DFT results

r2SCAN run on Ca2CrNbO6 [P21/c] finished: largest site-resolved magnetic moment = 2.35 μ_B, saturation magnetization = 0.00 T, lowest energy among non-FM spin configurations, referenced to FM = -18 meV per magnetic atom
r2SCAN+rVV10 run on Sc2OCl [P-3m1, no. 164] finished: largest site-resolved magnetic moment = 0.10 μ_B, saturation magnetization = 0.05 T, Fermi-level spin polarization magnitude = 39 %, lowest energy among non-FM spin configurations, referenced to FM = 8 meV per magnetic atom
r2SCAN run on D03 Fe3Ni finished: largest site-resolved magnetic moment = 3.05 μ_B, saturation magnetization = 2.36 T, Fermi-level spin polarization magnitude = 60 %, lowest energy among non-FM spin configurations, referenced to FM = 200 meV per magnetic atom
r2SCAN+U run on La2ZnFeO6 [P2_1/c, no. 14] finished: largest site-resolved magnetic moment = 3.52 μ_B, saturation magnetization = 0.39 T, Fermi-level spin polarization magnitude = 100 %, lowest energy among non-FM spin configurations, referenced to FM = 28 meV per magnetic atom